Crystal  Symmetry  Case  Theory  Remark  Ionisation energy [eV]
Hf3Ti2S4Se6  -  nanosheet  TASK  -  6.0
ordered Mg0.5Hg0.5Se (100) surface  Pna21, No. 33  t_film = 14.8 Å  HSE  -  6.3
InGaS2  P21/m  (100) surface, 12.7 Å film  TASK  -  5.4
Ga2Al2NP3 (11-20) surface  P3m1, No. 156  t_film = 7.3 Å  SCAN+rVV10  -  5.7
Ba4GeBr4 (110) surface  C2/m, No. 12  t_film = 13.5 Å  HISS+SOC  -  3.0
InGa3Se3S  Pm  sheet, 2 layers  SCAN+rVV10  doubtful  5.7
GaO (gallium monoxide)  Immm, No. 71  (010)-oriented surface, t_film = 9.9 Å  r²SCAN  -  5.5
MgH2OCl2 (100) surface  Pnma, No. 62  t_film = 13.2 Å  BLYP  -  6.8
CuBiSF2 (110) surface  Cmcm, No. 63  t_film = 7.3 Å  r²SCAN  -  5.7
Sn5Se4 (010) surface  P21/c, No. 14  t_film = 11.4 Å  TM  -  4.3
BiSe2 (bismuth diselenide)  C2/m, No. 12  nanosheet, 2-layer  r2SCAN+D3(BJ)  doubtful  5.0
KLuO2 (11-20) surface  R-3m, No. 166  t_film = 5.0 Å  HSE  -  4.2
CuC4N2H4Cl2  -  neutral antisite C on the N sublattice (C(N)) in a sheet, 26-atom supercell  HSE12  -  7.3
Sn2PtS6  C2/m, No. 12  nanosheet, number of layers: 1  r2SCAN+D3(BJ)  -  6.6
InAl2N3 (010) surface  Imm2, No. 44  t_film = 14.6 Å  HISS  -  7.0
Ag2GaBS4  I-4  (100) surface, 8.2 Å film  r²SCAN  -  6.0